{"compound": "Cr4Al", "space_group": "I4/m", "method": "WC", "electronic density of states near the Fermi level (within about 0.2 eV) [states/eV per atom]": 0.647}
{"compound": "Al₃CoNi₃Pt", "space_group": "P4mm", "method": "r2SCAN", "calculated bandgap [eV]": 0.00}
{"compound": "As₂Bi₆SbSn₃", "space_group": "C2/m", "method": "PBEsol", "electronic density of states near the Fermi level (within about 0.4 eV) [states/eV per atom]": 0.535}
{"compound": "Fe₇Sn", "space_group": "I4/mmm", "method": "AM05", "electronic density of states near the Fermi level (within about 0.2 eV) [states/eV per atom]": 0.913, "DOS spin polarization near E_F [%]": -3.25, "maximum local spin moment [Bohr magnetons]": 2.444}